Task: estimate the GFN1-xTB (tight binding) result for orthorhombic WSi3C4 [Amm2] (biaxial ε∥ = -3%, (001) plane) (remark: without LO-TO splitting).
Answer: highest phonon wavenumber at q = 0 (without LO–TO splitting) 787 cm-1

Q: What does PBEsol give for trigonal Mg5HgO6 [P-3m1] (remark: without LO-TO splitting)?
A: The highest phonon wavenumber at q = 0 (without LO–TO splitting) is 640 cm-1.